The Al-S complex formed by replacing two Mo atoms with one Al and one S in molybdenum (space group Im3̄m, cubic) (108-site supercell, 3.08 Å apart, on lattice sites 2.73 Å apart, sharing no host neighbours) was studied in r²SCAN (remark: this method missed its lab check on indium's pairs in Cu and Ag; may not be converged with the k-mesh), where its binding energy (positive if they attract) equals -0.157 eV. Within harmonic transition-state theory on RPBE//rev-vdW-DF2, the reaction Al(EtCp)Cl2* → Al(EtCp)Cl* + Cl* on Al-terminated NiAl(100) (remark: an adsorbate's ring lies on the surface, and has nearly left its metal) is found to have a log10 of the forward rate constant in s⁻¹ (200 °C) of 8.2, a log10 of the forward rate constant in s⁻¹ (300 °C) of 8.9, a log10 of the forward rate constant in s⁻¹ (400 °C) of 9.3 and a log10 of the backward rate constant in s⁻¹ (300 °C, per site at unit coverages) of 10.3. Within r²SCAN, an H atom (neighbours Ga at 1.71 Å (which has 3 O), Ga at 1.80 Å (3 O); nearest O at 2.64 and 2.80 Å) at an O vacancy holding one H (charge +1; as H on metal; the missing O was bonded to 2 Ga and 1 Zn; nearest metals Ga at 1.9 Å, Ga at 1.9 Å, Zn at 2.3 Å, Zn at 3.6 Å and Zn at 3.7 Å) in amorphous In-Ga-Zn oxide (In:Ga:Zn = 1:4:1) (remark: such values missed their lab check, which had only other elements; a learned potential made the glass) is found to have a quadrupole coupling C_Q of ²H of 0.071 MHz and a field-gradient asymmetry η of 0.24. Ir diffusion by exchange with a vacancy in zirconium mononitride (space group Fm3̄m, cubic) (on N's site, paired with a vacancy of N) was studied in optB86b-vdW on r2SCAN geometries (remark: not checked against measurements), where its solute-vacancy binding energy (positive if they attract) equals 0.02 eV. P21/c HfO₂ with 12.5% Y on the cation sublattice, 3.12% compensating vacancies on the O sublattice and sequential dopant filling of adjacent (010) cation planes (indexed in the polar cell) (stress-free, Hf28Y4O62 cell) was studied in PBEsol, where its shortest edge of the pseudocubic cell equals 5.150 Å, its middle edge of the pseudocubic cell equals 5.198 Å and its longest edge of the pseudocubic cell equals 5.285 Å. a silicon monovacancy near the interface of HfO₂ with the (001) face of silicon (1.6 Å into the Si from interface 2, the lower (001) face of Si against HfO2, at a site bonded to 4 Si) was studied in HSE06 (remark: one site in one model; shallow levels aren't counted; the defect moves or rebonds away from this site; includes a wider rearrangement of the stack; a charge may be bound only by the small cell), where its stable charge with the Fermi level at the VBM of Si equals 2 e and its stable charge with the Fermi level at the CBM of Si equals -2 e. The nearest metal to an H on metal at an O vacancy holding one H (charge -1; with two electrons trapped on metals) in amorphous Ga-Zn-O with Ga:Zn = 1:5 was studied in LAK ΔSCF on r2SCAN geometries (remark: not checked against measurements; a learned potential made the glass; without the cell's charged background, about 0.2 eV higher per unit of positive charge; some sites may ionize in a larger cell; some sites aren't minima in HSE06; most sites are probably less stable than at charge +1), where its core-level Zn 2p binding-energy shift (relative to its element's mean in the defect-free film, mean over 19 sites where that is Zn) equals 0.07 eV, its core-level Zn 2p binding-energy shift (relative to its element's mean in the defect-free film, lowest of 19 sites where that is Zn) equals -0.43 eV, its core-level Zn 2p binding-energy shift (relative to its element's mean in the defect-free film, highest of 19 sites where that is Zn) equals 0.46 eV, its core-level Zn 2p binding-energy shift (relative to its element's mean in the defect-free film, mean over the 4 sites where it's bonded to 2 O and 1 H) equals 0.21 eV and its core-level Zn 2p binding-energy shift (relative to its element's mean in the defect-free film, mean over the 14 sites where it's bonded to 3 O and 1 H) equals 0.03 eV. Within r²SCAN, C on O's site in MgO (space group Fm-3m) (net spin 1 μB at charge +3 and 2 μB at charge +2, in a metastable form at charge +2) (remark: it has rearranged away from the named sites; one charge is never the lowest (negative U); a lower electronic state was found; such energies were too low in their lab check) is found to have a vertical emission energy if radiative (electron capture at charge +3) of 1.00 eV, a vertical photoionization energy (electron release from charge +2) of 3.98 eV, a vertical emission energy if radiative (hole capture at charge +2) of 1.72 eV and a vertical photoionization energy (hole release from charge +3) of 4.69 eV. AlH₃Cl* dissociation to AlH₂Cl* + H* on the (110) face of Al-terminated D0₂₃ (ZrAl3-type) ZrAl₃ was studied in RPBE//rev-vdW-DF2, where its activation barrier from the adsorbed reactant equals 0.07 eV. An O atom (bonded to 2 In and 1 Ga; 2.44 Å from the defect) (the higher in coupling of 2 such) at interstitial H (charge -1; as H on metal; nearest metals In at 2.0 Å, In at 2.1 Å, In at 2.1 Å, In at 2.4 Å and In at 4.0 Å) in amorphous In-Ga-O with In:Ga = 3:1 was studied in HSE06 on r2SCAN geometries (remark: such values missed their lab check; a learned potential made the glass; usually not the lowest form at this charge), where its quadrupole coupling C_Q of ¹⁷O equals 5.31 MHz. Within PBEsol, the band of the Si-O stretch of OH bonded to Ga and Si (one mode per cell) at the reacting site after the step O-H* + GaMe3 → O-GaMe2* + CH4 on α-cristobalite SiO₂(101) slab bearing 4.9 single silanols (≡Si-OH) per square nanometer of surface (1.6 nm² cell) (remark: not checked against measurements; the product may have lower forms; rough, from few k-points) is found to have an infrared intensity (per cell, summed over both in-plane directions) of 200 km/mol. Within r²SCAN, the Cl-Sc pair (Cl_O–Sc_Zr) in baddeleyite (zirconium oxide) (in its lowest form at each charge) (remark: one charge would lose its carrier to a band; not checked against measurements) is found to have a transition level above valence band (0/-1) of 4.18 eV, a pressure coefficient of the transition level's height above the valence band (0/-1) of 17 meV/GPa and a pressure coefficient of the transition level's depth below the conduction band (0/-1) of -16 meV/GPa.